[r2SCAN] yttrium–gadolinium co-doped tetragonal Hf0.5Zr0.5O2 (P42/nmc), on 3.12% and 3.12% of cation sites respectively, with 1.56% of O sites vacant as compensation, unstressed, disorder represented by a single Hf15Zr15YGdO63 quasirandom cell (remark: not checked against measurements): mean optical dielectric constant = 4.86
[PBEsol] monoclinic (P21/c) HfO2 with Y on 12.5% of the cation sites, Ce on 6.25% of the cation sites and compensating vacancies on 3.12% of the O sites, stress-free, one quasi-random Hf26Y4Ce2O62 cell (remark: not checked against measurements): mean optical dielectric constant = 4.94